With LAK on r²SCAN geometries, we obtain for an In atom (bonded to 4 O; to 5 O without the defect; 3.34 Å from the defect) at interstitial H (charge -1; as a hydroxyl; nearest metals Zn at 2.5 Å, In at 2.7 Å, Zn at 2.7 Å, Ga at 3.0 Å and Zn at 3.2 Å) in amorphous InGaZnO4 of low density (5.24 g/cm³) (remark: such values missed their lab check, which had only other elements; a learned potential made the glass; metals trap two of the electrons, and in HSE06 such forms are almost never as stable as charge +1; includes a lasting rearrangement of the glass) a ¹¹⁵In nuclear quadrupole coupling constant (C_Q) of 257 MHz.